First-principles data

With PBE0-D3(BJ)//ωB97X-D3(BJ), we obtain for the gas-phase reaction between ScCl3 and CH3 yielding ScCl2 and CH3Cl by abstraction (remark: the same calculation in ωB97M-V missed its lab check on transition metals' reaction enthalpies) a H(products) − H(reactants) at 298 K of 147.3 kJ mol⁻¹.
With r2SCAN-D4//PBE0-D3(BJ), we obtain for the gas-phase reaction Mo(OMe)6 + NH3 → Mo(NH2)(OMe)5 + MeOH (remark: not checked against measurements) a molar enthalpy of reaction, Δ_rH_m, at 298 K of 52.5 kJ mol⁻¹.
Calculations on the gas-phase protolysis Ru(EtCp)(dmpd) + CH3OH → Ru(CH3O)(EtCp) + Hdmpd (Hdmpd: 2,4-dimethyl-1,3-pentadiene, dmpd: 2,4-dimethylpentadienyl) with PW6B95-D3(BJ)//ωB97X-D3(BJ) (remark: the same calculation in ωB97M-V missed its lab check on transition metals' reaction enthalpies) yield a H(products) − H(reactants) at 298 K of 166.4 kJ mol⁻¹.
With CCSD(T)//PBE0-D3(BJ), we obtain for the gas-phase reaction Cu(hfac)(vtms) → Cu(hfac) + vtms (hfac: hexafluoroacetylacetonate, vtms: vinyltrimethylsilane, SiC5H12) (remark: not checked against measurements) a 298 K enthalpy of reaction of 189.1 kJ mol⁻¹.
With CCSD(T)//ωB97X-D3(BJ), we obtain for the vapor-phase abstraction reaction of SiH3N(CH3)2 with hydrogen atoms producing SiH3N(CH2)(CH3) and H2 a H(products) − H(reactants) at 298 K of -51.3 kJ mol⁻¹.
Calculations on the gas-phase reaction Ti(NMe2)3(OiPr) → Ti(NMe2)3(OH) + propene with ωB97M(2)//PBE0-D3(BJ) (remark: not checked against measurements) yield a molar enthalpy of reaction, Δ_rH_m, at 298 K of 75.8 kJ mol⁻¹.
Calculations on the gas-phase oxidative addition Pt(CH3)2 + SiH2Cl2 → Pt(SiH2Cl)(CH3)2Cl with r2SCAN-D4//ωB97X-D3(BJ) (remark: the same calculation in ωB97M-V missed its lab check on transition metals' reaction enthalpies) yield a H(products) − H(reactants) at 298 K of -96.7 kJ mol⁻¹.
With optB88-vdW//PBE0-D3(BJ), we obtain for the gas-phase reaction RuCl3 → RuCl2 + Cl (remark: not checked against measurements; spin-orbit coupling is treated only roughly) a 298 K enthalpy of reaction of 291.7 kJ mol⁻¹.
Calculations on the gas-phase reaction Pb(OiPr)2 → PbH(OiPr) + Me2CO with ωB97M(2)//PBE0-D3(BJ) (remark: not checked against measurements) yield a molar enthalpy of reaction, Δ_rH_m, at 298 K of 117.9 kJ mol⁻¹.
Calculations on the gas-phase reaction GeH3(iPr) → GeH2 + C3H8 with ωB97M(2)//PBE0-D3(BJ) (remark: not checked against measurements) yield a molar enthalpy of reaction, Δ_rH_m, at 298 K of 135.7 kJ mol⁻¹.
Calculations on the gas-phase protolysis WF6 + HCl → WClF5 + HF with ωB97M-V//ωB97X-D3(BJ) (remark: this method missed its lab check on transition metals' reaction enthalpies) yield a H(products) − H(reactants) at 298 K of 44.1 kJ mol⁻¹, a Gibbs free energy of reaction at 100 °C and 1 bar of 39.6 kJ mol⁻¹, a Gibbs free energy of reaction at 200 °C and 1 bar of 38.4 kJ mol⁻¹, a Gibbs free energy of reaction at 300 °C and 1 bar of 37.1 kJ mol⁻¹ and a Gibbs free energy of reaction at 400 °C and 1 bar of 35.9 kJ mol⁻¹.
Calculations on the gas-phase reaction CH3C(CH3)NH → CH3C(CH3)N + H with ωB97M(2)//PBE0-D3(BJ) (remark: not checked against measurements) yield a 298 K enthalpy of reaction of 379.0 kJ mol⁻¹.
Calculations on the gas-phase reaction AlH(CH3)Cl → Al(CH2)Cl + H2 with RPBE//PBE0-D3(BJ) (remark: not checked against measurements) yield a 298 K enthalpy of reaction of 266.3 kJ mol⁻¹.
Calculations on the gas-phase insertion pathway from ZnCl2 + SiCl2 to Zn(SiCl3)Cl with PBE0-D3(BJ)//ωB97X-D3(BJ) yield a H(products) − H(reactants) at 298 K of -156.6 kJ mol⁻¹.
With CCSD(T)//PBE0-D3(BJ), we obtain for the gas-phase reaction Ni(MeCp)2 + H2 → Ni(MeCp)H + MeCpH (remark: not checked against measurements; a large T1 diagnostic; the program warned about an electronic state) a molar enthalpy of reaction, Δ_rH_m, at 298 K of 193.9 kJ mol⁻¹.
Calculations on the gas-phase reaction Al(OMe)3 + H2S → Al(OMe)2(SH) + MeOH with CCSD(T)//PBE0-D3(BJ) (remark: not checked against measurements) yield a molar enthalpy of reaction, Δ_rH_m, at 298 K of 24.1 kJ mol⁻¹.
Calculations on the gas-phase reaction Si(nBu)(NMe2)3 → SiH(NMe2)3 + C4H8 (C4H8: 1-butene) with PBE0-D3(BJ) (remark: not checked against measurements) yield a molar enthalpy of reaction, Δ_rH_m, at 298 K of 130.1 kJ mol⁻¹ and an entropy of reaction at 298 K and 1 bar of 178 J/(mol K).
Calculations on the gas-phase reaction Hf(CH3O)3Cp + cyclo[NHSiH2NHSiH2] → Hf(cyclo[NSiH2NHSiH2])(CH3O)2Cp + CH3OH (second reactant: a molecular model of a silazane ring of two Si; surface modeled: silicon nitride) with PW6B95-D3(BJ)//ωB97X-D3(BJ) (remark: not checked against measurements; a structure keeps a stray imaginary mode) yield a H(products) − H(reactants) at 298 K of 33.3 kJ mol⁻¹.
Calculations on the gas-phase reaction P(NMe2)3 + H2O → P(NMe2)2(OH) + HNMe2 with r2SCAN-D4//PBE0-D3(BJ) (remark: not checked against measurements) yield a molar enthalpy of reaction, Δ_rH_m, at 298 K of -20.5 kJ mol⁻¹.
With rev-vdW-DF2//PBE0-D3(BJ), we obtain for the gas-phase reaction cyclo[C(CH2CH3)CH2CH2CH2CH2CH] → cyclo[C(CH2CH3)CHCH2CH2CHCH] + H2 (remark: not checked against measurements) a 298 K enthalpy of reaction of 98.7 kJ mol⁻¹.
Calculations on the gas-phase reaction AsH2(NEt2) → AsH3 + EtN=CHMe with PBE0-D3(BJ) (remark: not checked against measurements) yield a molar enthalpy of reaction, Δ_rH_m, at 298 K of 44.1 kJ mol⁻¹ and an entropy of reaction at 298 K and 1 bar of 165 J/(mol K).
With ωB97M-V//PBE0-D3(BJ), we obtain for the gas-phase reaction MoO2(Me-amd)2 + NH3 → MoO2(NH2)(Me-amd) + HMe-amd (Me-amd: N,N'-dimethylacetamidinato) (remark: not checked against measurements) a molar enthalpy of reaction, Δ_rH_m, at 298 K of 42.5 kJ mol⁻¹, a G(products) − G(reactants) at 298 K and 1 bar of 30 kJ mol⁻¹, a G(products) − G(reactants) at 500 K and 1 bar of 19 kJ mol⁻¹ and a G(products) − G(reactants) at 700 K and 1 bar of 7 kJ mol⁻¹.
Calculations on the gas-phase reaction Te(OiPr)2 + NH3 → Te(NH2)(OiPr) + iPrOH with ωB97M-V//PBE0-D3(BJ) (remark: not checked against measurements) yield a molar enthalpy of reaction, Δ_rH_m, at 298 K of 11.4 kJ mol⁻¹, a G(products) − G(reactants) at 298 K and 1 bar of -1 kJ mol⁻¹, a G(products) − G(reactants) at 500 K and 1 bar of -11 kJ mol⁻¹ and a G(products) − G(reactants) at 700 K and 1 bar of -21 kJ mol⁻¹.
Calculations on the gas-phase reaction Ru(C2H5)Cp(CO)2 + cyclo[OSiH2OSiH2OSiH2] → Ru(OSiH2OSiH2OSiH2CH2CH3)Cp(CO)2 (second reactant: a molecular model of a siloxane ring of three Si; surface modeled: silica) with PW6B95-D3(BJ)//ωB97X-D3(BJ) (remark: not checked against measurements) yield a H(products) − H(reactants) at 298 K of 67.8 kJ mol⁻¹.
With r2SCAN-D4//PBE0-D3(BJ), we obtain for the gas-phase reaction TaCl4(NEtMe) → TaCl4(NHMe) + C2H4 (remark: not checked against measurements) a molar enthalpy of reaction, Δ_rH_m, at 298 K of 88.7 kJ mol⁻¹.
With PW6B95-D3(BJ)//ωB97X-D3(BJ), we obtain for the gas-phase reaction Al(CH3CH(CH3)O)(CH3)2 + Si(OH)(NH2)3 → Al(OSi(NH2)3)(CH3)2 + CH3CH(CH3)OH (second reactant: a molecular model of a silanol on nitride; surface modeled: silicon nitride) (remark: not checked against measurements; the new group bends back onto the metal, which a surface may not allow) a H(products) − H(reactants) at 298 K of -65.5 kJ mol⁻¹.
With ωB97M(2)//PBE0-D3(BJ), we obtain for the gas-phase reaction Al(CH3CH(CH2)CH3)Cl2 → Al(CH3CH(CH2)CH3)Cl + Cl (remark: not checked against measurements) a 298 K enthalpy of reaction of 496.8 kJ mol⁻¹.
Calculations on the gas-phase conversion of IrH(CO)4 to Ir(SiH3)(CO)4 via silylation by Si2H6 with release of SiH4 with ωB97M-V//ωB97X-D3(BJ) (remark: not checked against measurements) yield a H(products) − H(reactants) at 298 K of -40.0 kJ mol⁻¹, a Gibbs free energy of reaction at 100 °C and 1 bar of -33.7 kJ mol⁻¹, a Gibbs free energy of reaction at 200 °C and 1 bar of -31.2 kJ mol⁻¹, a Gibbs free energy of reaction at 300 °C and 1 bar of -28.6 kJ mol⁻¹ and a Gibbs free energy of reaction at 400 °C and 1 bar of -25.8 kJ mol⁻¹.
With PBE0-D3(BJ), we obtain for the gas-phase reaction NCCHO → HCN + CO (remark: not checked against measurements) a 298 K enthalpy of reaction of 6.9 kJ mol⁻¹ and an entropy of reaction at 298 K and 1 bar of 128 J/(mol K).
Calculations on the gas-phase reaction Be(OtBu)2 → Be(OH)(OtBu) + Me2C=CH2 with PBE0-D3(BJ) (remark: not checked against measurements) yield a molar enthalpy of reaction, Δ_rH_m, at 298 K of 64.2 kJ mol⁻¹ and an entropy of reaction at 298 K and 1 bar of 190 J/(mol K).
Calculations on Pt(CH3)2(CO)2 + Si2H6 → PtH(CH3)(CO)2 + CH3SiH2SiH3 (gas-phase ligand exchange) with ωB97M-V//ωB97X-D3(BJ) (remark: not checked against measurements) yield a H(products) − H(reactants) at 298 K of -42.7 kJ mol⁻¹, a Gibbs free energy of reaction at 100 °C and 1 bar of -50.0 kJ mol⁻¹, a Gibbs free energy of reaction at 200 °C and 1 bar of -52.0 kJ mol⁻¹, a Gibbs free energy of reaction at 300 °C and 1 bar of -54.1 kJ mol⁻¹ and a Gibbs free energy of reaction at 400 °C and 1 bar of -56.2 kJ mol⁻¹.
Calculations on the gas-phase conversion of GaF3 to Ga(SiHCl2)F2 via silylation by SiH2Cl2 with release of HF with r2SCAN-D4//ωB97X-D3(BJ) (remark: not checked against measurements) yield a H(products) − H(reactants) at 298 K of 46.6 kJ mol⁻¹.